Calculations on wurtzite gallium nitride(101̄0) surface (space group P6₃mc) (slab thickness = 8.3 Å) with PBE0@PBE yield a calculated min. direct gap of 3.580 eV. Experimentally, bulk GaN (wurtzite, P63mc) has a band gap of 3.4 eV (at Γ).
With GGA-PBE, we obtain for Co₂GaAs (space group P2₁) a bulk modulus of 142 GPa.
With GGA-PBE, we obtain for tetragonal germanium arsenide(100) surface (slab thickness = 9.3 Å) a mean nearest-neighbour distance of 2.519 Å, a film thickness measured between the outermost atomic centers of 7.340 Å and a minimum atomic pair distance r_min of 2.494 Å.
Calculations on the (001) surface of α-Sn (space group Fd-3m) (11.4 Å film, hydrogen-capped) with GGA-PBEsol yield a calculated bandgap energy of 0.52 eV. As measured, bulk Sn (α, Fd-3m) has a band gap of 0.0 eV (0 K).
Calculations on Sr₂TiMnO₆ (space group P4/mmm) with PET-OMat-S (machine-learned potential) (remark: not the ground state) yield a volume of 12.0 Å³/atom.
Calculations on a neutral S-on-Pd antisite defect in a sheet of palladium disulfide (cell size N_atoms = 24) with r²SCAN yield a thickness between the outermost atoms of 1.611 Å, an average nearest-neighbor outward relaxation at the defect site of 0.107 Å and a greatest distance moved by any host atom of 0.185 Å.
Calculations on a (112̄0)-oriented slab of lithium thioindate (approximately 8 Å thick, indexed in the ordered unit cell, with Se on the outermost S sites) with HSE06@PBE yield a calculated bandgap energy of 3.33 eV.
With HSEsol, we obtain for a sheet of In2SeS a calculated largest energy gap near the Fermi level of 2.309 eV and a calculated HOMO-LUMO gap of 2.309 eV.
Calculations on MgZnO₂(112̄0) surface (space group P3m1) (slab thickness = 9.9 Å) with MACE-MPA-0 (machine-learned potential) yield a γ_surf of 1.13 J m-2.
With AM05, we obtain for Cs₂PbSnBr₂Cl₄ (space group I4/mmm) (remark: doubtful: it includes the strain energy of another functional's geometry) a mixing energy relative to Cs₂PbSnBr₆ and Cs₂PbSnCl₆ in the Fm3̄m structure of 1.898 meV/atom.
With GGA-PBEsol, we obtain for a nanosheet of lead bromide iodide an E_vac − E_CBM of 4.01 eV.
Calculations on polar orthorhombic zirconia(100) surface (slab thickness = 10.6 Å) with GGA-PBEsol yield an E_vac − E_CBM of 3.55 eV. Experimentally, ZrO2 (phase not stated) has an electron affinity of 2.4 eV.
With PBE+rVV10L, we obtain for tetragonal lanthanum dicarbide(001) surface (slab thickness = 13.1 Å) (remark: doubtful: it includes the strain energy of another functional's geometry) a γ_surf of 0.96 J m-2.
Calculations on the (110) facet of osbornite (titanium nitride) (slab thickness = 8.9 Å) with GGA-PBEsol yield a γ_surf of 2.95 J m-2.
Calculations on the (010) surface of Li2ScBiS4 (space group C2/m) (3.8 Å film) with PET-OMat-S+D3(BJ) (machine-learned potential) yield a γ_surf of 0.66 J m-2.
With PBE+rVV10L, we obtain for a nanosheet of 1T'-molybdenum ditelluride (3 layers thick) an electronic DOS in a window of about ±0.2 eV centered on the Fermi energy of 0.329 states/eV per atom.